Calculated properties

| formula | case | theory | mean travel of the anions relative to the cations [Å] | effective charge of an anion over its travel [e] |
|---|---|---|---|---|
| strontium-doped Hf0.25Zr0.75O2 in the polar Pca2_1 phase, Sr on 3.12% of cation sites with compensating V_O on 1.56% of O sites | zero stress, single Zr24Hf7SrO63 SQS, homogeneous polarization switching via the tetragonal phase | r²SCAN+rVV10 | 0.528 | -1.97 |
| calcium-doped Hf0.5Zr0.5O2 in the polar Pca2_1 phase, Ca on 6.25% of cation sites with compensating V_O on 3.12% of O sites | (001) epitaxial film, biaxial strain of 0%, alloy modelled by one Hf15Zr15Ca2O62 SQS, spatially uniform switching via a tetragonal structure | r²SCAN+rVV10 | 0.462 | -1.97 |
| wurtzite GaN with Ca on 16.7% of the cation sites and Zr on 16.7% of the cation sites | (0001) film at 0% biaxial strain, one quasi-random Ga32Ca8Zr8N48 cell, uniform polarization reversal through the layered hexagonal structure | r²SCAN+rVV10 | 1.198 | -3.04 |
| barium-doped HfO2 in the polar Pca2_1 phase, Ba on 6.25% of cation sites with compensating V_O on 3.12% of O sites | (111)-oriented film at +2% epitaxial strain, biaxial, one Hf30Ba2O62 special quasirandom structure, uniform switching through the Pbcm phase, oxygen ions passing through the cation planes | r²SCAN+rVV10 | 0.763 | -2.04 |
| cation-codoped polar orthorhombic HfO2 containing Mg (3.12% of cation sites) and Ta (6.25% of cation sites) | 0 GPa, one Hf29Ta2MgO64 quasirandom supercell, spatially uniform +P to −P switching, cross-plane oxygen motion through Pbcm | r²SCAN+rVV10 | 0.694 | -2.03 |
| polar orthorhombic (Pca21) Hf0.75Zr0.25O2 with Ti on 6.25% of the cation sites | stress-free, one quasi-random Hf23Zr7Ti2O64 cell, uniform polarization reversal with oxygen crossing the cation planes, through Pbcm | r²SCAN+rVV10 | 0.692 | -2.04 |
| cation-codoped polar orthorhombic Hf0.5Zr0.5O2 containing Y (12.5% of cation sites) and Mo (6.25% of cation sites) | 0 GPa, one Hf13Zr13Y4Mo2O64 quasirandom supercell, spatially uniform +P to −P switching, cross-plane oxygen motion through Pbcm | r²SCAN+rVV10 | 0.748 | -2.04 |
| polar orthorhombic (Pca21) HfO2 with Ba on 3.12% of the cation sites and Mo on 3.12% of the cation sites | stress-free, one quasi-random Hf30BaMoO64 cell, uniform polarization reversal through the tetragonal structure | r²SCAN+rVV10 | 0.567 | -1.94 |